{"compound": "(100) orthorhombic Ag₂Cd surface", "space_group": "Immm", "system": "d_slab = 9.1 Å", "method": "optB88-vdW", "electronic density of states near the Fermi level (within about 0.2 eV) [states/eV per atom]": 0.353}
{"compound": "HfZrSi₂", "system": "slab model of the (001) surface, ca. 12 Å thick, in the ordered crystal's own setting, outermost Zr sites occupied by Ti", "method": "r2SCAN", "electronic density of states near the Fermi level (within about 0.2 eV) [states/eV per atom]": 0.553}
{"compound": "(112̄0) rhombohedral LuScSbBi surface", "space_group": "R3m", "system": "d_slab = 6.4 Å", "method": "WC", "electronic density of states near the Fermi level (within about 0.2 eV) [states/eV per atom]": 0.544}
{"compound": "(100) MoSi2-type Cr₂Al surface", "system": "d_slab = 8.9 Å", "method": "PBE", "remark": "doubtful", "electronic density of states near the Fermi level (within about 0.2 eV) [states/eV per atom]": 0.972}
{"compound": "NbN", "system": "slab model of the (112̄0) surface, ~7 Å thick, outermost Nb replaced by Mo", "method": "optB86b-vdW", "electronic density of states near the Fermi level (within about 0.2 eV) [states/eV per atom]": 0.589}
{"compound": "(010) pyrite-type PdSe₂ surface", "system": "d_slab = 6.3 Å", "method": "PBEsol", "electronic density of states near the Fermi level (within about 0.2 eV) [states/eV per atom]": 0.264}
{"compound": "Mo2AsP", "space_group": "Pmc21", "system": "(010) surface, 19.2 Å film", "method": "PBE+rVV10L", "electronic density of states near the Fermi level (within about 0.2 eV) [states/eV per atom]": 0.645}
{"compound": "hcp Hf", "space_group": "P63/mmc", "system": "(10-10) surface, 5.5 Å film", "method": "r2SCAN", "electronic density of states near the Fermi level (within about 0.2 eV) [states/eV per atom]": 1.514}